- IrZrLa in P4/nmm, #129: r2SCAN field gradient Vzz (La) 5.93 ×10²¹ V/m², highest NQR line (La) 6.33 MHz
- Al2AuPd6 in Fmmm, #69: r2SCAN field gradient Vzz (Au) -4.59 ×10²¹ V/m², field gradient's asymmetry (Au) 0.37, quadrupole coupling size (Au) 60.7 MHz, highest NQR line (Au) 31.0 MHz